DFT results

| Crystal | Symmetry | Case | Theory | Remark | Result |
|---|---|---|---|---|---|
| ferroelectric orthorhombic HfO2 | - | C-on-O substitution, charge +3, spin 1/2, on the O site with 4 Hf at a mean 2.18 Å, about C1 symmetry, nucleus: O with 1 C at 1.39 Å and 3 Hf at 2.18 to 2.32 Å, 1.39 Å from the atom with the most spin | r²SCAN on HSE06 geometries | the electron may be partly the host's own; in a test radical the isotropic part was over 25% off the all-electron value | ¹⁷O A_iso -20.5 MHz; uniaxial hyperfine constant b of the oxygen-17 nucleus (A∥ = a + 2b) -13.9 MHz |
| alpha-quartz SiO2 | P3_221, trigonal | Fe at an interstitial site, charge +2, spin 2, about C1 symmetry, nucleus: O with 2 Si at 1.65 to 1.68 Å and 1 Fe at 2.21 Å, 2.21 Å from the atom with the most spin | HSE06 | - | ¹⁷O A_iso -9.19 MHz; uniaxial hyperfine constant b of the oxygen-17 nucleus (A∥ = a + 2b) -1.72 MHz; electric quadrupole interaction constant eQV_zz/h of O-17 4.86 MHz; η 0.88; site spin magnetisation (Voronoi-cell integration) 0.034 electrons; site-projected net spin of s character (PAW sphere) 0.004 electrons |
| alpha-Al2O3 | - | C-on-Al substitution, charge 0, spin 1/2, about C3 symmetry, nucleus: O with 4 Al at 1.85 to 2.00 Å, 3.86 Å from the atom with the most spin, mean of 3 alike | HSE06 | - | ¹⁷O A_iso -6.63 MHz; uniaxial hyperfine constant b of the oxygen-17 nucleus (A∥ = a + 2b) -0.77 MHz; electric quadrupole interaction constant eQV_zz/h of O-17 2.64 MHz; η 0.57; site spin magnetisation (Voronoi-cell integration) 0.005 electrons; site-projected net spin of s character (PAW sphere) 0.001 electrons |